When trigonal La<sub>9</sub>Co<sub>2</sub>NiBi<sub>3</sub> [P-3m1] is calculated with DFT (r2SCAN), the calculated density is 7.423 g cm⁻³, the average nearest-neighbour interatomic distance is 2.882 Å, the unit cell dimension a is 7.562 Å, the lattice parameter c is 9.277 Å, the mean Co–neighbor distance (6 nearest neighbors) is 2.657 Å and the mean Ni–neighbor distance (6 nearest neighbors) is 2.711 Å. We ran hybrid DFT (HSE06) on trigonal NaLi<sub>3</sub>C<sub>2</sub>O<sub>6</sub> [P-3m1] and found that its calculated density is 2.098 g cm⁻³, its average nearest-neighbour interatomic distance is 1.632 Å, its unit cell dimension a is 4.959 Å, its lattice parameter c is 6.090 Å, its mean Na–neighbor distance (6 nearest neighbors) is 2.316 Å and its mean Li–neighbor distance (6 nearest neighbors) is 2.355 Å. When trigonal MgCd<sub>2</sub>Hf<sub>3</sub>N<sub>6</sub> [P31m] is calculated with hybrid DFT (HSE06), the calculated density is 9.101 g cm⁻³, the average nearest-neighbour interatomic distance is 2.121 Å, the unit cell dimension a is 5.710 Å, the lattice parameter c is 5.612 Å, the mean Mg–neighbor distance (4 nearest neighbors) is 2.133 Å and the mean Cd–neighbor distance (4 nearest neighbors) is 2.273 Å. When orthorhombic Ta<sub>3</sub>NbPt<sub>5</sub> [Imm2] is calculated with DFT (r2SCAN), the calculated density is 18.23 g cm⁻³, the average nearest-neighbour interatomic distance is 2.780 Å, the unit cell dimension a is 3.854 Å, the b is 8.749 Å, the lattice parameter c is 8.707 Å and the mean Ta–neighbor distance (12 nearest neighbors) is 2.861 Å. We ran hybrid DFT (HSE06) on monoclinic Ag<sub>2</sub>CdGeTe<sub>2</sub>S<sub>2</sub> [C2] and found that its calculated density is 5.391 g cm⁻³, its average nearest-neighbour interatomic distance is 2.475 Å, its unit cell dimension a is 8.694 Å, its b is 11.61 Å, its lattice parameter c is 6.090 Å and its lattice angle β of the conventional cell is 133.8 deg. When monoclinic Cd<sub>5</sub>HgS<sub>3</sub>Te<sub>2</sub>Se [Cm] is calculated with DFT (r2SCAN), the calculated density is 5.665 g cm⁻³, the average nearest-neighbour interatomic distance is 2.613 Å, the unit cell dimension a is 16.10 Å, the b is 4.367 Å, the lattice parameter c is 10.32 Å and the lattice angle β of the conventional cell is 105.6 deg. We ran DFT (r2SCAN) on Ca8Mg5Zn [Cmmm] and found that its calculated density is 1.865 g cm⁻³, its average nearest-neighbour interatomic distance is 3.287 Å, its unit cell dimension a is 5.387 Å, its b is 31.14 Å, its lattice parameter c is 5.386 Å and its mean Mg–neighbor distance (12 nearest neighbors) is 3.454 Å. When monoclinic Zn<sub>4</sub>Sn<sub>3</sub>SiP<sub>8</sub> [C2] is calculated with hybrid DFT (HSE06), the calculated density is 4.256 g cm⁻³, the average nearest-neighbour interatomic distance is 2.364 Å, the unit cell dimension a is 7.915 Å, the b is 11.12 Å, the lattice parameter c is 7.919 Å and the lattice angle β of the conventional cell is 90.00 deg. We ran DFT (r2SCAN) on orthorhombic Zr<sub>3</sub>Pd<sub>3</sub>GeSi<sub>2</sub> [Imm2] and found that its calculated density is 7.054 g cm⁻³, its average nearest-neighbour interatomic distance is 2.618 Å, its unit cell dimension a is 4.310 Å, its b is 12.93 Å, its lattice parameter c is 6.096 Å and its mean Zr–neighbor distance (4 nearest neighbors) is 2.640 Å. When orthorhombic Sc<sub>8</sub>Ag<sub>4</sub>LiMg<sub>2</sub>Cu [Imm2] is calculated with DFT (r2SCAN), the calculated density is 4.635 g cm⁻³, the average nearest-neighbour interatomic distance is 2.900 Å, the unit cell dimension a is 6.894 Å, the b is 9.691 Å, the lattice parameter c is 9.762 Å and the mean Cu–neighbor distance (6 nearest neighbors) is 2.870 Å. We ran DFT (r2SCAN) on trigonal LaIrRhO<sub>6</sub> [P312] (remark: not the ground state) and found that its calculated density is 7.224 g cm⁻³, its average nearest-neighbour interatomic distance is 2.019 Å, its unit cell dimension a is 5.235 Å, its lattice parameter c is 5.133 Å and its mean Rh–neighbor distance (6 nearest neighbors) is 1.997 Å. We ran hybrid DFT (HSE06) on orthorhombic SrPb<sub>4</sub>SeS<sub>4</sub> [Imm2] and found that its calculated density is 6.825 g cm⁻³, its average nearest-neighbour interatomic distance is 2.991 Å, its unit cell dimension a is 4.257 Å, its b is 6.023 Å, its lattice parameter c is 21.33 Å and its mean Se–neighbor distance (6 nearest neighbors) is 3.049 Å. When triclinic Cu<sub>4</sub>Hg<sub>2</sub>Si<sub>2</sub>Te<sub>7</sub>S [P1] is calculated with hybrid DFT (HSE06), the calculated density is 6.242 g cm⁻³, the average nearest-neighbour interatomic distance is 2.491 Å, the unit cell dimension a is 6.988 Å, the b is 7.252 Å, the lattice parameter c is 8.593 Å and the mean S–neighbor distance (4 nearest neighbors) is 2.492 Å. We ran DFT (r2SCAN) on monoclinic Ga<sub>4</sub>Se<sub>3</sub>STe<sub>2</sub> [Cm] and found that its calculated density is 4.712 g cm⁻³, its average nearest-neighbour interatomic distance is 2.414 Å, its unit cell dimension a is 12.75 Å, its b is 7.282 Å, its lattice parameter c is 7.292 Å and its lattice angle β of the conventional cell is 123.3 deg. We ran DFT (PBEsol) on cubic Ti<sub>3</sub>Mn<sub>4</sub>Cr [Im-3m] and found that its calculated density is 7.112 g cm⁻³, its average nearest-neighbour interatomic distance is 2.506 Å, its unit cell dimension a is 5.788 Å, its mean Cr–neighbor distance (8 nearest neighbors) is 2.506 Å and its mean Mn–neighbor distance (8 nearest neighbors) is 2.506 Å. When orthorhombic HfTiPd [Pnma] is calculated with DFT (r2SCAN), the calculated density is 10.07 g cm⁻³, the average nearest-neighbour interatomic distance is 2.582 Å, the unit cell dimension a is 6.406 Å, the b is 4.420 Å, the lattice parameter c is 7.755 Å and the mean Pd–neighbor distance (9 nearest neighbors) is 2.803 Å. When cubic Ta<sub>3</sub>SiGe<sub>4</sub> [P-43m] is calculated with DFT (r2SCAN), the calculated density is 7.412 g cm⁻³, the average nearest-neighbour interatomic distance is 2.457 Å, the unit cell dimension a is 5.779 Å, the mean Si–neighbor distance (4 nearest neighbors) is 2.411 Å and the mean Ta–neighbor distance (4 nearest neighbors) is 2.534 Å. When monoclinic Cu<sub>2</sub>NiPd<sub>4</sub> [C2/m] is calculated with DFT (r2SCAN), the calculated density is 10.73 g cm⁻³, the average nearest-neighbour interatomic distance is 2.563 Å, the unit cell dimension a is 8.585 Å, the b is 3.855 Å, the lattice parameter c is 5.748 Å and the lattice angle β of the conventional cell is 95.62 deg. When orthorhombic IrRhAu<sub>4</sub>Zn<sub>10</sub> [Cmmm] is calculated with DFT (PBEsol), the calculated density is 12.51 g cm⁻³, the average nearest-neighbour interatomic distance is 2.648 Å, the unit cell dimension a is 5.630 Å, the b is 14.57 Å, the lattice parameter c is 5.621 Å and the mean Ir–neighbor distance (12 nearest neighbors) is 2.694 Å. When monoclinic Ta<sub>5</sub>NbC<sub>3</sub>Se<sub>6</sub> [Cm] is calculated with r2SCAN+D3(BJ), the calculated density is 9.652 g cm⁻³, the average nearest-neighbour interatomic distance is 2.379 Å, the unit cell dimension a is 5.752 Å, the b is 9.963 Å, the lattice parameter c is 9.251 Å and the lattice angle β of the conventional cell is 102.0 deg. When orthorhombic Fr<sub>2</sub>NiH<sub>3</sub>F [Fmm2] is calculated with hybrid DFT (HSE06), the calculated density is 5.066 g cm⁻³, the average nearest-neighbour interatomic distance is 2.019 Å, the unit cell dimension a is 8.366 Å, the b is 8.950 Å, the lattice parameter c is 9.224 Å and the average H nearest-neighbor distance is 1.523 Å. We ran hybrid DFT (HSE06) on MgCd3AsSe2I [P1] and found that its calculated density is 4.880 g cm⁻³, its average nearest-neighbour interatomic distance is 2.607 Å, its unit cell dimension a is 6.257 Å, its b is 6.257 Å, its lattice parameter c is 7.665 Å and its mean Cd–neighbor distance (3 nearest neighbors) is 2.643 Å. When Sr2Ca2Mg2P2BiSb [Cm] is calculated with hybrid DFT (HSE06), the calculated density is 3.990 g cm⁻³, the average nearest-neighbour interatomic distance is 2.809 Å, the unit cell dimension a is 16.84 Å, the b is 4.440 Å, the lattice parameter c is 7.755 Å and the lattice angle β of the conventional cell is 90.29 deg. We ran hybrid DFT (HSE06) on Zn2Ge2P3Sb [C2] and found that its calculated density is 4.627 g cm⁻³, its average nearest-neighbour interatomic distance is 2.384 Å, its unit cell dimension a is 12.37 Å, its b is 5.619 Å, its lattice parameter c is 5.663 Å and its lattice angle β of the conventional cell is 116.5 deg. We ran rVV10 on triclinic Au<sub>3</sub>Te<sub>6</sub>Br<sub>2</sub>Cl [P1] and found that its calculated density is 7.005 g cm⁻³, its average nearest-neighbour interatomic distance is 2.797 Å, its unit cell dimension a is 6.351 Å, its b is 7.154 Å, its lattice parameter c is 8.889 Å and its average Cl nearest-neighbor distance is 2.864 Å. When tetragonal Pt<sub>12</sub>Co<sub>2</sub>Ni [I4/m] is calculated with DFT (r2SCAN), the calculated density is 19.01 g cm⁻³, the average nearest-neighbour interatomic distance is 2.714 Å, the unit cell dimension a is 6.134 Å, the lattice parameter c is 11.69 Å, the mean Ni–neighbor distance (12 nearest neighbors) is 2.739 Å and the mean Co–neighbor distance (12 nearest neighbors) is 2.740 Å. When orthorhombic Ba<sub>2</sub>In<sub>2</sub>AsP [Pmn2<sub>1</sub>] is calculated with DFT (r2SCAN), the calculated density is 5.392 g cm⁻³, the average nearest-neighbour interatomic distance is 2.851 Å, the unit cell dimension a is 5.052 Å, the b is 7.824 Å, the lattice parameter c is 9.508 Å and the mean P–neighbor distance (2 nearest neighbors) is 2.673 Å. When orthorhombic Pt<sub>5</sub>In<sub>3</sub> [Pbam] is calculated with DFT (r2SCAN), the calculated density is 16.21 g cm⁻³, the average nearest-neighbour interatomic distance is 2.771 Å, the unit cell dimension a is 5.737 Å, the b is 11.41 Å, the lattice parameter c is 4.131 Å and the mean In–neighbor distance (12 nearest neighbors) is 2.895 Å. We ran DFT (r2SCAN) on MgZnCd3STe4 [Cc] and found that its calculated density is 5.157 g cm⁻³, its average nearest-neighbour interatomic distance is 2.621 Å, its unit cell dimension a is 7.687 Å, its b is 22.33 Å, its lattice parameter c is 7.686 Å and its lattice angle β of the conventional cell is 108.8 deg. We ran DFT (r2SCAN) on orthorhombic PtPd<sub>4</sub>Ag<sub>2</sub>Au<sub>2</sub> [Immm] and found that its calculated density is 14.18 g cm⁻³, its average nearest-neighbour interatomic distance is 2.807 Å, its unit cell dimension a is 3.962 Å, its b is 8.520 Å, its lattice parameter c is 8.536 Å and its mean Ag–neighbor distance (12 nearest neighbors) is 2.839 Å. We ran DFT (r2SCAN) on cubic Sr<sub>2</sub>SiGeS<sub>6</sub> [Fm-3m] and found that its calculated density is 3.681 g cm⁻³, its average nearest-neighbour interatomic distance is 2.519 Å, its unit cell dimension a is 9.454 Å, its mean Si–neighbor distance (6 nearest neighbors) is 2.296 Å and its mean Ge–neighbor distance (6 nearest neighbors) is 2.431 Å. We ran hybrid DFT (HSE06) on triclinic CsRbAgAuSSe [P1] (remark: doubtful: the cells may differ in a second way, such as a distortion that only some of them made, so their differences needn't come from the stated change) and found that its calculated density is 4.479 g cm⁻³.